FrBiTe₂ (R3̄m) by r2SCAN+rVV10 -> hole mass (in the ab plane) 0.72 m_e, hole mass (along c) 2.4 m_e
C6H4O4N2·2H2O (P-1) by r2SCAN+rVV10 -> hole mass (at 4° from [111]) 3.5 m_e, hole mass (at 13° from [01−1]) 8.2 m_e, hole mass (along [1−10]) 49 m_e